Calculated properties

Calculations on an In atom (with a share of the trapped electrons; neighbours O at 2.06, 2.22, 2.22 and 2.25 Å; nearest metal In at 2.84 Å; 2.06 Å from the defect) at an O vacancy with one H 2.9 Å away (charge -1; as H on metal; the missing O was bonded to 2 Ga and 1 Zn; the metals nearest to the vacant site are In at 2.1 Å, In at 2.1 Å, Zn at 2.2 Å, Zn at 3.3 Å and Ga at 3.4 Å) in amorphous indium gallium zinc oxide with an atomic ratio of In:Ga:Zn = 2:1:2 with LAK ΔSCF on r²SCAN geometries (remark: not checked against measurements; a learned potential made the glass; it may ionize in a larger cell; metals trap two of the electrons, and in HSE06 such forms are almost never as stable as charge +1; includes a lasting rearrangement of the glass; without the cell's charged background, about 0.2 eV higher per unit of positive charge) yield an In 3d chemical shift in binding energy, referenced to the average of all In sites in the defect-free film of -0.46 eV.
With r²SCAN ΔSCF, we obtain for an In atom (with a share of the trapped electrons; neighbours O at 2.12, 2.15, 2.16, 2.22 and 2.52 Å; nearest metal Zn at 2.94 Å; 4.73 Å from the defect) at interstitial H (charge -1; as a hydroxyl; nearest metals In at 2.6 Å, In at 2.6 Å, In at 2.6 Å, Ga at 2.7 Å and Zn at 2.9 Å) in amorphous indium gallium zinc oxide with an atomic ratio of In:Ga:Zn = 5:1:6 (remark: not checked against measurements; a learned potential made the glass; it may ionize in a larger cell; metals trap two of the electrons, and in HSE06 such forms are almost never as stable as charge +1; includes a lasting rearrangement of the glass; without the cell's charged background, about 0.2 eV higher per unit of positive charge) an In 3d chemical shift in binding energy, referenced to the average of all In sites in the defect-free film of -0.49 eV.
With LAK ΔSCF on r²SCAN geometries, we obtain for an In atom (neighbours O at 2.02, 2.07, 2.22 and 2.22 Å; H at 1.74 Å; nearest metal Ga at 3.00 Å; 1.74 Å from the defect) at an O vacancy holding one H (charge -1; as H on metal; the missing O was bonded to 3 In; nearest metals In at 1.7 Å, In at 1.8 Å, In at 2.2 Å, Zn at 3.1 Å and In at 3.2 Å) in glassy InGaZnO4 (remark: not checked against measurements; a learned potential made the glass; it may ionize in a larger cell; metals trap two of the electrons, and in HSE06 such forms are almost never as stable as charge +1; without the cell's charged background, about 0.2 eV higher per unit of positive charge) an In 3d chemical shift in binding energy, referenced to the average of all In sites in the defect-free film of -0.66 eV.
Calculations on an In atom (bonded to 6 O at 2.03 to 2.27 Å; bonded to the added O; 4.6 Å into the amorphous InGaZnO4 from the interface) at interstitial O (charge -2; 3.6 Å into the amorphous InGaZnO4 from the interface) in a stack of a-SiO2 on a-InGaZnO4 with PBEsol ΔSCF on HSE06 geometries (remark: atoms' shifts narrowly missed their lab check; one small model of the interface; includes a wider rearrangement of the stack) yield an In 3d XPS peak shift toward higher binding energy from the average position inside the amorphous InGaZnO4 before the defect is introduced of -0.92 eV, an initial-state contribution to the In 3d core-level shift relative to the mean line position inside defect-free amorphous InGaZnO4 of -0.95 eV and a core-hole relaxation contribution to the In 3d chemical shift vs. the defect-free a-InGaZnO4 interior average of 0.03 eV.
With HSE06 ΔSCF on r²SCAN geometries, we obtain for an In atom (neighbours O at 2.08, 2.13, 2.16, 2.18, 2.29 and 2.33 Å; nearest metal In at 3.14 Å) in amorphous In-Ga-Zn oxide (In:Ga:Zn = 2:1:3) (defect-free, quenched sample 5) (remark: not checked against measurements; a learned potential made the glass) an In 3d chemical shift in binding energy, referenced to the average of all In sites in the defect-free film of -0.28 eV.
With HSE06 ΔSCF on r²SCAN geometries, we obtain for an In atom (neighbours O at 2.16, 2.18, 2.22, 2.24 and 2.37 Å; H at 1.77 Å; nearest metal Ga at 2.89 Å; 1.77 Å from the defect) at interstitial H (charge -1; as H on metal; nearest metals In at 1.8 Å, In at 2.7 Å, Zn at 2.8 Å, Zn at 2.9 Å and Zn at 3.5 Å) in amorphous indium gallium zinc oxide with an atomic ratio of In:Ga:Zn = 2:1:1 (remark: not checked against measurements; a learned potential made the glass; usually not the lowest form at this charge; without the cell's charged background, about 0.2 eV higher per unit of positive charge) an In 3d chemical shift in binding energy, referenced to the average of all In sites in the defect-free film of -0.16 eV.
Calculations on an In atom (neighbours O at 2.04, 2.05, 2.10, 2.13 and 2.22 Å; nearest metal In at 3.12 Å) in amorphous In-Zn-O with In:Zn = 2:1 (quenched, defect-free, sample ID 8) with HSE06 ΔSCF on r²SCAN geometries (remark: not checked against measurements; a learned potential made the glass) yield an In 3d chemical shift in binding energy, referenced to the average of all In sites in the defect-free film of 0.35 eV.
Calculations on an In atom (with a share of the trapped electrons; neighbours O at 2.13, 2.16, 2.16 and 2.17 Å; nearest metal In at 3.06 Å; 2.77 Å from the defect) at interstitial H (charge -1; as a hydroxyl; nearest metals Ga at 2.4 Å, In at 2.8 Å, Ga at 2.9 Å, Ga at 3.1 Å and Ga at 3.4 Å) in amorphous In-Ga-O with In:Ga = 1:2 with r²SCAN ΔSCF (remark: not checked against measurements; a learned potential made the glass; metals trap two of the electrons, and in HSE06 such forms are almost never as stable as charge +1; without the cell's charged background, about 0.2 eV higher per unit of positive charge) yield an In 3d chemical shift in binding energy, referenced to the average of all In sites in the defect-free film of -0.05 eV.
Calculations on an In atom (neighbours O at 2.01, 2.13, 2.14, 2.16 and 2.23 Å; nearest metal In at 3.15 Å) in amorphous In-Ga-O with In:Ga = 1:5 (quenched, defect-free, sample ID 5) with r²SCAN ΔSCF (remark: not checked against measurements; a learned potential made the glass) yield an In 3d chemical shift in binding energy, referenced to the average of all In sites in the defect-free film of 0.10 eV.
Calculations on an In atom (with a share of the trapped electrons; neighbours O at 2.07, 2.22, 2.26 and 2.28 Å; nearest metal In at 2.83 Å; 1.9 Å from the defect) at an O vacancy holding one H (charge -1; as H on metal; the missing O was bonded to 3 In and 1 Zn; nearest metals In at 1.9 Å, Zn at 2.2 Å, In at 2.3 Å, In at 2.5 Å and Ga at 3.2 Å) in amorphous indium gallium zinc oxide with an atomic ratio of In:Ga:Zn = 4:1:1 with r²SCAN ΔSCF (remark: not checked against measurements; a learned potential made the glass; it may ionize in a larger cell; metals trap two of the electrons, and in HSE06 such forms are almost never as stable as charge +1; without the cell's charged background, about 0.2 eV higher per unit of positive charge) yield an In 3d chemical shift in binding energy, referenced to the average of all In sites in the defect-free film of -0.73 eV.
Calculations on In on Cd's site next to P on Te's site in zinc-blende CdTe [F-43m] (charge 0, atom: In with 1 P at 2.51 Å and 3 Te at 2.87 Å, part of the defect) with PBEsol ΔSCF on r²SCAN geometries (remark: such values missed their lab check, which had only other elements) yield an In 3d core-level shift with respect to In_Cd in the +1 charge state of -0.48 eV.
With r²SCAN ΔSCF, we obtain for an In atom (neighbours O at 2.05, 2.06, 2.19 and 2.48 Å; H at 1.82 Å; nearest metal In at 3.14 Å; 1.82 Å from the defect) at an O vacancy holding two H (charge +2; as one H on metal and a hydroxyl; the missing O was bonded to 4 In; nearest metals In at 2.0 Å, In at 2.3 Å, In at 2.4 Å, In at 2.9 Å and In at 4.0 Å) in glassy In2O3 (remark: not checked against measurements; a learned potential made the glass; without the cell's charged background, about 0.2 eV higher per unit of positive charge) an In 3d chemical shift in binding energy, referenced to the average of all In sites in the defect-free film of 0.67 eV.
Calculations on an In atom (with a share of the trapped electrons; neighbours O at 2.14, 2.16, 2.27 and 2.35 Å; nearest metal Zn at 2.67 Å; 1.74 Å from the defect) at an O vacancy (charge 0; the missing O was bonded to 2 In and 1 Zn; nearest metals Zn at 1.6 Å, In at 1.7 Å, In at 1.8 Å, In at 3.3 Å and Zn at 3.6 Å) in amorphous In-Zn-O with In:Zn = 1:2 with LAK ΔSCF on r²SCAN geometries (remark: not checked against measurements; a learned potential made the glass) yield an In 3d chemical shift in binding energy, referenced to the average of all In sites in the defect-free film of 0.02 eV.
With LAK ΔSCF on r²SCAN geometries, we obtain for an In atom (neighbours O at 2.09, 2.10, 2.20, 2.21 and 2.21 Å; nearest metal Zn at 2.97 Å) in amorphous In-Zn-O with In:Zn = 1:5 (quenched, defect-free, sample ID 4) (remark: not checked against measurements; a learned potential made the glass) an In 3d chemical shift in binding energy, referenced to the average of all In sites in the defect-free film of -0.09 eV.
With r²SCAN ΔSCF, we obtain for an In atom (neighbours O at 2.06, 2.13, 2.16 and 2.20 Å; H at 1.85 Å; nearest metal Zn at 3.10 Å; 1.85 Å from the defect) at an O vacancy holding one H (charge -1; as H on metal; the missing O was bonded to 4 In; nearest metals In at 1.8 Å, In at 1.9 Å, In at 2.1 Å, In at 2.8 Å and Ga at 3.7 Å) in amorphous In-Ga-Zn oxide (In:Ga:Zn = 5:1:3) (remark: not checked against measurements; a learned potential made the glass; it may ionize in a larger cell; metals trap two of the electrons, and in HSE06 such forms are almost never as stable as charge +1; without the cell's charged background, about 0.2 eV higher per unit of positive charge) an In 3d chemical shift in binding energy, referenced to the average of all In sites in the defect-free film of -0.05 eV.
Calculations on an In atom (neighbours O at 2.05, 2.13, 2.15, 2.20, 2.30 and 2.34 Å; nearest metal In at 3.06 Å) in amorphous In-Zn-O with In:Zn = 5:1 (quenched, defect-free, sample ID 5) with LAK ΔSCF on r²SCAN geometries (remark: not checked against measurements; a learned potential made the glass) yield an In 3d chemical shift in binding energy, referenced to the average of all In sites in the defect-free film of 0.03 eV.
Calculations on a metal with a share of the trapped electrons at interstitial H (charge -1; with two electrons trapped on metals) in amorphous indium gallium zinc oxide with an atomic ratio of In:Ga:Zn = 3:1:2 with r²SCAN ΔSCF (remark: not checked against measurements; a learned potential made the glass; without the cell's charged background, about 0.2 eV higher per unit of positive charge; most sites may ionize in a larger cell; some sites aren't minima in HSE06; most sites include a lasting rearrangement of the glass; most sites are probably less stable than at charge +1) yield an average In 3d chemical shift at 34 indium sites from the mean indium binding energy in the defect-free film of -0.43 eV, an In 3d CLS (min. of 34 In sites, site BE minus average In BE in the defect-free film) of -1.15 eV, an In 3d core-level binding energy shift relative to the In average in the defect-free film (maximum over 34 sites where the atom is In) of 0.01 eV, a ΔEB(In 3d) relative to the In average in the defect-free film (mean of the 16 sites coordinated to 4 O) of -0.37 eV and a ΔEB(In 3d) relative to the In average in the defect-free film (mean of the 8 sites coordinated to 5 O) of -0.49 eV.
Calculations on an In atom (with a share of the trapped electrons; neighbours O at 2.13, 2.16, 2.41 and 2.50 Å; nearest metal In at 2.92 Å; 2.57 Å from the defect) at interstitial H (charge -1; as a hydroxyl; nearest metals Ga at 2.4 Å, Ga at 2.5 Å, In at 2.6 Å, Ga at 2.7 Å and In at 2.9 Å) in amorphous In-Ga-Zn oxide (In:Ga:Zn = 2:3:1) with LAK ΔSCF on r²SCAN geometries (remark: not checked against measurements; a learned potential made the glass; it may ionize in a larger cell; metals trap two of the electrons, and in HSE06 such forms are almost never as stable as charge +1; without the cell's charged background, about 0.2 eV higher per unit of positive charge) yield an In 3d chemical shift in binding energy, referenced to the average of all In sites in the defect-free film of -0.59 eV.
Calculations on an In atom (neighbours O at 2.12, 2.17, 2.19, 2.21 and 2.40 Å; H at 1.91 Å; nearest metal In at 3.12 Å; 1.91 Å from the defect) at an O vacancy holding two H (charge 0; as two H on metals; the missing O was bonded to 3 In and 1 Zn; nearest metals In at 2.1 Å, In at 2.1 Å, Zn at 2.3 Å, In at 2.5 Å and Zn at 2.9 Å) in amorphous indium gallium zinc oxide with an atomic ratio of In:Ga:Zn = 3:1:1 with LAK ΔSCF on r²SCAN geometries (remark: not checked against measurements; a learned potential made the glass) yield an In 3d chemical shift in binding energy, referenced to the average of all In sites in the defect-free film of 0.02 eV.
With PBEsol ΔSCF on HSE06 geometries, we obtain for an In atom (bonded to 5 O at 2.07 to 2.33 Å; 2.9 Å from the defect's centre; 2.2 Å into the amorphous InGa3Zn2O8 from the interface) at a Ga vacancy with added 2 H (charge -1; 2.9 Å into the amorphous InGa3Zn2O8 from the interface) in a stack of amorphous HfO2 on amorphous InGa3Zn2O8 (remark: atoms' shifts narrowly missed their lab check; one small model of the interface; includes a wider rearrangement of the stack) an In 3d XPS peak shift toward higher binding energy from the average position inside the amorphous InGa3Zn2O8 before the defect is introduced of -0.04 eV, an initial-state contribution to the In 3d core-level shift relative to the mean line position inside defect-free amorphous InGa3Zn2O8 of 0.04 eV and a core-hole relaxation contribution to the In 3d chemical shift vs. the defect-free a-InGa3Zn2O8 interior average of -0.08 eV.
Calculations on an In atom (with a share of the trapped electrons; neighbours O at 2.13, 2.16, 2.19, 2.35 and 2.37 Å; nearest metal In at 3.14 Å; 1.92 Å from the defect) at an O vacancy (charge 0; the missing O was bonded to 4 In; nearest metals In at 1.7 Å, In at 1.9 Å, In at 2.3 Å, In at 2.4 Å and Ga at 3.5 Å) in amorphous In-Ga oxide (In:Ga = 2:1) with r²SCAN ΔSCF (remark: not checked against measurements; a learned potential made the glass; it may ionize in a larger cell) yield an In 3d chemical shift in binding energy, referenced to the average of all In sites in the defect-free film of -0.45 eV.
With LAK ΔSCF on r²SCAN geometries, we obtain for an In atom (with a share of the trapped electrons; neighbours O at 2.08, 2.14, 2.31 and 2.39 Å; nearest metal Zn at 2.51 Å; 3.5 Å from the defect) at interstitial H (charge -1; as a hydroxyl; nearest metals Zn at 2.5 Å, In at 2.6 Å, In at 2.8 Å, Zn at 2.8 Å and In at 3.5 Å) in amorphous In-Zn-O with In:Zn = 1:1 (remark: not checked against measurements; a learned potential made the glass; it may ionize in a larger cell; metals trap two of the electrons, and in HSE06 such forms are almost never as stable as charge +1; includes a lasting rearrangement of the glass; without the cell's charged background, about 0.2 eV higher per unit of positive charge) an In 3d chemical shift in binding energy, referenced to the average of all In sites in the defect-free film of -0.48 eV.
With r²SCAN ΔSCF, we obtain for an In atom (neighbours O at 2.06, 2.10, 2.11, 2.11 and 2.28 Å; nearest metal Zn at 2.99 Å; 2.26 Å from the defect) at an O vacancy (charge +2; the missing O was bonded to 4 In; nearest metals In at 2.3 Å, In at 2.5 Å, In at 2.6 Å, Zn at 3.2 Å and In at 3.4 Å) in amorphous In-Ga-Zn oxide (In:Ga:Zn = 4:2:3) (remark: not checked against measurements; a learned potential made the glass; without the cell's charged background, about 0.2 eV higher per unit of positive charge) an In 3d chemical shift in binding energy, referenced to the average of all In sites in the defect-free film of -0.07 eV.
Calculations on an In atom (with a share of the trapped electrons; neighbours O at 2.12, 2.14, 2.17, 2.23 and 2.24 Å; nearest metal In at 2.95 Å; 2.17 Å from the defect) at an O vacancy with one H 2.6 Å away (charge -1; as H on metal; the missing O was bonded to 3 In; the metals nearest to the vacant site are In at 1.6 Å, In at 2.2 Å, In at 2.5 Å, In at 2.8 Å and Ga at 3.0 Å) in amorphous In-Ga-O with In:Ga = 3:1 with HSE06 ΔSCF on r²SCAN geometries (remark: not checked against measurements; a learned potential made the glass; it may ionize in a larger cell; metals trap two of the electrons, and in HSE06 such forms are almost never as stable as charge +1; without the cell's charged background, about 0.2 eV higher per unit of positive charge) yield an In 3d chemical shift in binding energy, referenced to the average of all In sites in the defect-free film of -0.44 eV.
Calculations on a metal with a share of the trapped electrons at an O vacancy holding one H (charge -1; with two electrons trapped on metals) in amorphous indium gallium zinc oxide with an atomic ratio of In:Ga:Zn = 1:4:1 with r²SCAN ΔSCF (remark: not checked against measurements; a learned potential made the glass; without the cell's charged background, about 0.2 eV higher per unit of positive charge; some sites may ionize in a larger cell; some sites include a lasting rearrangement of the glass; most sites are probably less stable than at charge +1) yield an In 3d CLS (min. of 11 In sites, site BE minus average In BE in the defect-free film) of -1.40 eV, an In 3d core-level binding energy shift relative to the In average in the defect-free film (maximum over 11 sites where the atom is In) of 0.08 eV, a ΔEB(In 3d) relative to the In average in the defect-free film (mean of the 5 sites coordinated to 4 O) of -0.36 eV, a ΔEB(In 3d) relative to the In average in the defect-free film (mean of the 3 sites coordinated to 5 O) of -0.88 eV, an average Zn 2p chemical shift at 4 zinc sites from the mean zinc binding energy in the defect-free film of -0.04 eV and a Zn 2p CLS (min. of 4 Zn sites, site BE minus average Zn BE in the defect-free film) of -0.51 eV.
With LAK ΔSCF on r²SCAN geometries, we obtain for an In atom (neighbours O at 2.12, 2.12, 2.19, 2.22, 2.24 and 2.49 Å; nearest metal Ga at 3.13 Å) in amorphous indium gallium zinc oxide with an atomic ratio of In:Ga:Zn = 3:2:1 (quenched, defect-free, sample ID 3) (remark: not checked against measurements; a learned potential made the glass) an In 3d chemical shift in binding energy, referenced to the average of all In sites in the defect-free film of 0.27 eV.
With PBEsol ΔSCF on r²SCAN geometries, we obtain for the In–vacancy pair (In_Ge–V_Ge) in diamond-cubic germanium (at the measured lattice, charge -1, atom: In with 6 Ge at 2.83 to 2.88 Å, part of the defect) (remark: such values missed their lab check, which had only other elements; the ground state's spin is unsure; one k-point can split like atoms by about 0.3 eV; less sure, as charge may have moved towards the hole) an In 3d core-level shift with respect to In_Ge in the -1 charge state of 0.27 eV.
With HSE06 ΔSCF on r²SCAN geometries, we obtain for an In atom (with a share of the trapped electrons; neighbours O at 2.04, 2.10 and 2.16 Å; nearest metal In at 2.77 Å; 2.69 Å from the defect) at interstitial H (charge -1; as a hydroxyl; nearest metals Zn at 2.5 Å, Zn at 2.5 Å, In at 2.7 Å, Zn at 2.7 Å and Zn at 2.8 Å) in amorphous indium gallium zinc oxide with an atomic ratio of In:Ga:Zn = 1:1:4 (remark: not checked against measurements; a learned potential made the glass; metals trap two of the electrons, and in HSE06 such forms are almost never as stable as charge +1; includes a lasting rearrangement of the glass; without the cell's charged background, about 0.2 eV higher per unit of positive charge) an In 3d chemical shift in binding energy, referenced to the average of all In sites in the defect-free film of -0.23 eV.